Calculated properties

We ran DFT-HSE06 on NaOCN (space group R3m) and found that its high-frequency dielectric constant is 2.12, its refractive index n is 1.46, its linear birefringence is 0.247, its sub-bandgap reflectance is 0.034 and its high-frequency polarizability α_∞ is 3.61 Å³ per formula unit. In experiments on NaOCN (R3m), the refractive index is 1.389 (F5_1 type, at 589 nm, in the basal plane). When Ba2La2MnW2O12 (space group R-3m) is calculated with DFT-HSE06, the high-frequency dielectric constant is 4.54, the refractive index n is 2.13, the linear birefringence is 0.105, the sub-bandgap reflectance is 0.131 and the high-frequency polarizability α_∞ is 33.4 Å³ per formula unit. We ran DFT-HSE06 on monoclinic CsSnCl3 (space group P21/c) and found that its high-frequency dielectric constant is 3.27, its refractive index n is 1.81, its linear birefringence is 0.167, its sub-bandgap reflectance is 0.083 and its high-frequency polarizability α_∞ is 17.0 Å³ per formula unit. When AgCu(BF4)2 (space group P-3m1) is calculated with DFT-HSE06, the high-frequency dielectric constant is 1.97, the refractive index n is 1.40, the linear birefringence is 0.002, the sub-bandgap reflectance is 0.028 and the high-frequency polarizability α_∞ is 9.27 Å³ per formula unit. We ran DFT-HSE06 on SrMn(PO4)2 (space group C2/m) and found that its high-frequency dielectric constant is 3.49, its refractive index n is 1.87, its linear birefringence is 0.123, its sub-bandgap reflectance is 0.092 and its high-frequency polarizability α_∞ is 15.9 Å³ per formula unit. When Ga4SnO8 (space group C2/m) is calculated with DFT-HSE06, the high-frequency dielectric constant is 3.48, the refractive index n is 1.86, the linear birefringence is 0.080, the sub-bandgap reflectance is 0.091 and the high-frequency polarizability α_∞ is 16.2 Å³ per formula unit. We ran r2SCAN and r2SCAN+rVV10 on NaSmTe2 (space group R-3m) and found that its high-frequency dielectric constant is 6.83, its ionic permittivity is 8.00, its refractive index n is 2.61, its linear birefringence is 0.370, its sub-bandgap reflectance is 0.199 and its high-frequency polarizability α_∞ is 20.2 Å³ per formula unit. When ScAlSe3 (space group Ama2) is calculated with DFT-HSE06, the high-frequency dielectric constant is 5.60, the refractive index n is 2.37, the linear birefringence is 0.384, the sub-bandgap reflectance is 0.165 and the high-frequency polarizability α_∞ is 19.1 Å³ per formula unit. We ran DFT-HSE06 on Mg4B6O12Se (space group I-43m) and found that its high-frequency dielectric constant is 2.88, its refractive index n is 1.70, its linear birefringence is 0.000, its sub-bandgap reflectance is 0.067 and its high-frequency polarizability α_∞ is 21.2 Å³ per formula unit. When CuP2O6 (space group C2/c) is calculated with DFT-HSE06, the high-frequency dielectric constant is 2.38, the refractive index n is 1.54, the linear birefringence is 0.111, the sub-bandgap reflectance is 0.046 and the high-frequency polarizability α_∞ is 9.75 Å³ per formula unit. When MnPt2O6 (space group P-31m) is calculated with DFT-HSE06, the high-frequency dielectric constant is 10.1, the refractive index n is 3.17, the linear birefringence is 0.040, the sub-bandgap reflectance is 0.271 and the high-frequency polarizability α_∞ is 16.3 Å³ per formula unit. We ran r2SCAN and r2SCAN+rVV10 on Bi2Te3 (space group R3m) and found that its high-frequency dielectric constant is 19.1, its ionic permittivity is 21.5, its refractive index n is 4.37, its linear birefringence is 0.679, its sub-bandgap reflectance is 0.393 and its high-frequency polarizability α_∞ is 36.3 Å³ per formula unit. As measured, Bi2Te3 (R-3m) has a refractive index of 9 (at 15000 nm). As measured, Bi2Te3 (phase not stated) has an electronic permittivity of 85 (in the basal plane, 15 K, infrared reflectance). We ran DFT-r2SCAN on Cd2Sb2O7 (space group Imma) and found that its high-frequency dielectric constant is 4.22, its ionic permittivity is 13.6, its refractive index n is 2.05, its linear birefringence is 0.032, its sub-bandgap reflectance is 0.119 and its high-frequency polarizability α_∞ is 16.9 Å³ per formula unit. We ran r2SCAN+rVV10 and HSE06 on C6H8CoO4 (space group C2/c) and found that its high-frequency dielectric constant is 2.59, its ionic permittivity is 2.11, its refractive index n is 1.61, its linear birefringence is 0.075, its sub-bandgap reflectance is 0.054 and its high-frequency polarizability α_∞ is 13.9 Å³ per formula unit. When UGeO4 (space group I41/a) is calculated with DFT-HSE06, the high-frequency dielectric constant is 4.39, the refractive index n is 2.09, the linear birefringence is 0.062, the sub-bandgap reflectance is 0.125 and the high-frequency polarizability α_∞ is 9.30 Å³ per formula unit. When LiLa2FeO6 (space group R-3) is calculated with r2SCAN+U and HSE06, the high-frequency dielectric constant is 5.64, the ionic permittivity is 22.1, the refractive index n is 2.37, the linear birefringence is 0.014, the sub-bandgap reflectance is 0.166 and the high-frequency polarizability α_∞ is 16.3 Å³ per formula unit. When CaGaSbO5 (space group C2/c) is calculated with DFT-HSE06, the high-frequency dielectric constant is 3.34, the refractive index n is 1.83, the linear birefringence is 0.040, the sub-bandgap reflectance is 0.086 and the high-frequency polarizability α_∞ is 10.7 Å³ per formula unit. When tetragonal Ruddlesden-Popper Sr3Hf2O7 is calculated with DFT-HSE06, the high-frequency dielectric constant is 3.69, the refractive index n is 1.92, the linear birefringence is 0.010, the sub-bandgap reflectance is 0.100 and the high-frequency polarizability α_∞ is 19.9 Å³ per formula unit. When Ba2Cu2Te2S (space group C2/m) is calculated with r2SCAN and r2SCAN+rVV10, the high-frequency dielectric constant is 7.86, the ionic permittivity is 7.18, the refractive index n is 2.80, the linear birefringence is 0.127, the sub-bandgap reflectance is 0.225 and the high-frequency polarizability α_∞ is 31.6 Å³ per formula unit. We ran r2SCAN and r2SCAN+rVV10 on Tl(IO3)3 (space group R-3) and found that its high-frequency dielectric constant is 4.34, its ionic permittivity is 10.4, its refractive index n is 2.08, its linear birefringence is 0.197, its sub-bandgap reflectance is 0.124 and its high-frequency polarizability α_∞ is 24.8 Å³ per formula unit. We ran DFT-HSE06 on InSb2Se (space group C2/m) and found that its high-frequency dielectric constant is 13.2, its refractive index n is 3.64, its linear birefringence is 0.882, its sub-bandgap reflectance is 0.323 and its high-frequency polarizability α_∞ is 23.9 Å³ per formula unit. We ran DFT-HSE06 on La3MgAlS7 (space group P63) and found that its high-frequency dielectric constant is 5.74, its refractive index n is 2.40, its linear birefringence is 0.027, its sub-bandgap reflectance is 0.169 and its high-frequency polarizability α_∞ is 40.7 Å³ per formula unit. When Sm(SO4)(OH) (space group P21/c) is calculated with DFT-HSE06, the high-frequency dielectric constant is 2.95, the refractive index n is 1.72, the linear birefringence is 0.016, the sub-bandgap reflectance is 0.070 and the high-frequency polarizability α_∞ is 8.38 Å³ per formula unit. We ran DFT-HSE06 on Ga2Al4O9 (space group P-3c1) and found that its high-frequency dielectric constant is 3.30, its refractive index n is 1.82, its linear birefringence is 0.014, its sub-bandgap reflectance is 0.084 and its high-frequency polarizability α_∞ is 13.8 Å³ per formula unit.